crystal  case  functional  remark  work function (WF) of the surface with the adsorbed species [eV]
bare Ru(0001) slab  intact adsorbed AlMe2(OiPr), surface concentration Γ = 0.99 nm⁻²  r²SCAN on r²SCAN+rVV10 geometries  at best metastable, as a reacted form is lower  3.83